* MgCdZn$_3$O$_5$ (space group Imm2): HSE06 calculated E$_g$ 2.24 eV
* CsAg$_2$RhF$_6$ (space group R$\bar{3}$): rev-vdW-DF2 average volume per atom 17.9 Å^3/atom
* Ba$_2$CaWO$_6$ (space group I4/m): PET-OMAD-S (machine-learned potential) arithmetic mean of the Voigt and Reuss shear moduli 50.71 GPa, VRH Young's modulus 133.0 GPa, C11 193.6 GPa, C12 79.99 GPa, C13 71.02 GPa, C33 227.2 GPa
* AuLaO2 (space group P63/mmc): r2SCAN+D4 (remark: doubtful) average ε$_∞$ 7.140, polarization-averaged long-wavelength refractive index 2.672